Calculated properties

Compound & System & Theory & Shortest C–Rh bond length between adsorbate and surface [Å] & Longest carbon-hydrogen bond length in the adsorbate [Å] & Intramolecular C–C bond length of the adsorbed species [Å] & Adsorbate C–O bond length [Å] & Adsorbate O–H bond length [Å] \\
\hline
CH₃CHOH on CH₂CHCH₂-precovered Rh(111) (3.0 CH₂CHCH₂/nm²) & 1.01 nm² cell & rev-vdW-DF2 & 2.11 & 1.12 & 1.51 & 1.41 & 0.99 \\